First-principles data

Crystal	System	Method	Remark	per-cell infrared absorption intensity for light polarized normal to the surface [km/mol]
amorphous SiO2 with 4.1 OH/nm²	band of the Hf-N stretch of N bonded to two C and Hf (mixed with the N-C stretch of CH3 bonded to N; one mode per cell) at the reacting site before the step (O)2Hf(NEtMe)2* + H2O → (O)2Hf(NEtMe)(OH)* + HNEtMe (earlier: Hf(NEtMe)4 binds at O-H and loses NEtMe as HNEtMe, then the grafted group loses NEtMe as HNEtMe to another O-H), slab model with a cell area of 1.5 nm²	rev-vdW-DF2	not checked against measurements; one small patch, and a learned potential made the glass	11